{"compound": "CaSn₂P₂", "space_group": "P6₃/mmc, hexagonal", "system": "scheme: MBD-FI, parts: layers", "method": "HSE06+MBD-FI (on r2SCAN+rVV10's structures, with its gain from restacking)", "HSE06+MBD-FI exfoliation energy [meV/Å²]": 23.2}
{"compound": "SnGe₇", "space_group": "P4̄3m, cubic", "system": "F at an interstitial site (Fᵢ)", "method": "r2SCAN meta-GGA", "F binding energy (one added atom) [eV]": 2.06, "excess volume of the cell with one added F atom over the pristine cell [Å^3]": 4.3, "ΔM_tot of the cell on adding one F atom [Bohr magnetons]": 0.00}
{"compound": "MoSBr", "space_group": "F4̄3m, cubic", "method": "r2SCAN meta-GGA", "volumetric mass density [g cm⁻³]": 5.48, "energy relative to the most stable decomposition products [meV atom⁻¹]": -24, "atomisation energy per atom [eV/atom]": 4.23}
{"compound": "Sc₂Pt₉Sb", "space_group": "P4/mmm, tetragonal", "method": "r2SCAN+rVV10", "volumetric mass density [g cm⁻³]": 17.19, "energy relative to the most stable decomposition products [meV atom⁻¹]": 27, "atomisation energy per atom [eV/atom]": 6.34, "density of states at the Fermi level [per eV per atom]": 0.48}
{"compound": "V11Ge8", "space_group": "Pnma", "observed": "band gap 0 eV (metallic, no gap)", "method": "r2SCAN meta-GGA", "computed bandgap [eV]": 0.00}
{"compound": "NaDySe₂", "space_group": "R3̄m, rhombohedral", "method": "r2SCAN+rVV10", "mean atomic volume [Å³ per atom]": 25.0}
{"compound": "Be₂₆NiSe₂₇", "space_group": "F4̄3m, cubic", "method": "r2SCAN meta-GGA", "mean atomic volume [Å³ per atom]": 17.4}
{"compound": "Ca8Mo15O28(AsO4)", "space_group": "C2", "method": "r2SCAN+U", "ΔH_f [eV/atom]": -2.30}
{"compound": "La₄NiO₈(112) slab", "space_group": "Cmmm, orthorhombic", "system": "spin-restricted", "method": "r2SCAN+U+rVV10", "γ_surf [J/m2]": 1.20}
{"compound": "Ti₃Sn(001) slab", "space_group": "Cmcm, orthorhombic", "system": "slab: large", "method": "RPBE", "H adsorption energy (RPBE) [eV]": -1.13}
{"compound": "LaYPd4", "space_group": "Cmcm", "method": "r2SCAN meta-GGA", "net magnetic moment μ [μB per atom]": 0.00}
{"compound": "Ba2Ta2O7", "space_group": "Cmcm", "method": "r2SCAN meta-GGA", "self-trapped hole (STH) level above E_v [eV]": 2.65, "hole self-trapping energy [eV]": 0.929}
{"compound": "HfTi₃O₈(010) slab", "space_group": "P2/c, monoclinic", "method": "r2SCAN meta-GGA", "γ_surf [J/m2]": 1.16}
{"compound": "Na₂AgF₄", "space_group": "P2₁/c, monoclinic", "method": "r2SCAN meta-GGA", "volumetric mass density [g cm⁻³]": 4.03, "energy relative to the most stable decomposition products [meV atom⁻¹]": -12, "atomisation energy per atom [eV/atom]": 3.49}
{"compound": "C40 NbSi₂", "observed": "formation enthalpy -138.2 kJ/mol", "method": "r2SCAN meta-GGA", "ΔH_f [eV/atom]": -0.54}
{"compound": "Y₆WO₁₂", "space_group": "R3̄, rhombohedral", "method": "r2SCAN+rVV10", "shear modulus of elasticity [GPa]": 75, "E-modulus [GPa]": 195}